When a hydrogen interstitial defect next to a substitutional aluminum impurity in diamond cubic elemental silicon (Fd3̄m) (charge 0, Cs symmetry, atom: the defect's H, with 1 Si and 1 Al as neighbours) is calculated with r²SCAN, the bond angle Si-H-Al is 146 degrees.